Computed values

[r2SCAN] Tm₃AuO₆ (P1̄, #2): nearest-neighbour bond length d(Au–O) = 1.99 Å, nearest-neighbour bond length d(Tm–O) = 2.17 Å
[r2SCAN+rVV10 shifted to the HSE06 gap] CsH₄I₃ (C2/m, #12): n(589 nm) at 31° from c = 1.71, refractive index n along [010] at λ = 589 nm = 1.78, real part of the refractive index at 589 nm with the electric field 46° off the a axis = 3.77
[r2SCAN] NaCuZnF6 (P-31c): mean Bader charge on sodium atoms = 0.92 e, mean Bader charge on copper atoms = 1.75 e, mean Bader charge on zinc atoms = 1.52 e, mean Bader charge on fluorine atoms = -0.70 e
[r2SCAN+rVV10] Rb₄Ce₃NpTe₈ (R3̄m, #166): atomic volume = 39.5 Å3/atom
[r2SCAN] Sr₆N₃Br₂Cl (P3̄m1, #164): atomic volume = 24.0 Å3/atom
[r2SCAN+rVV10] InSe (Pmmn, #59): 5s-projected electron count per In site in the occupied bands = 1.2, centre of gravity of the occupied In 5s states with respect to the Fermi energy = -5.59 eV, 5p-projected electron count per In site in the occupied bands = 1.6, 4p-projected electron count per Se site in the occupied bands = 4.5, centre of gravity of the occupied Se 4p states with respect to the Fermi energy = -3.39 eV
[r2SCAN+rVV10 shifted to the HSE06 gap] Cs3Li2PuBr9 (P-3m1): RI (long-wavelength limit) = 1.88, electronic dielectric constant = 3.52, refractive index at 589 nm = 1.97, optical birefringence (λ → ∞) = 0.049, optical anisotropy Δn (589 nm) = 0.201, direct absorption onset at α = 1 μm⁻¹ = 1.82 eV
[r2SCAN + SOC] CsZnTiOF₅ (Imma, #74): spin-splitting energy ΔE (VB) = 0.00 meV, spin-splitting parameter α of the valence band = 0.00 eV Å, CB spin splitting = 0.00 meV, SOC-induced spin-splitting parameter α (conduction band) = 0.00 eV Å
[r2SCAN] Rh2TiIn (I4/mmm): mean Rh Bader volume = 18.6 Å³, mean Ti Bader volume = 9.7 Å³, mean In Bader volume = 15.0 Å³
[r2SCAN] NiRh₄ (Immm, #71): distance between nearest rhodium atoms = 2.56 Å, nearest-neighbour bond length d(Ni–Rh) = 2.62 Å
[r2SCAN+rVV10] Ti₃TaSe₈ (R3̄m, #166): Fermi-level density of states g(EF) in the presence of SOC = 0.40 per eV per atom
[r2SCAN] Ti5Co4In (P4/mmm): 5p-projected electron count per In site in the occupied bands = 2.5, centre of gravity of the occupied In 5p states with respect to the Fermi energy = -3.09 eV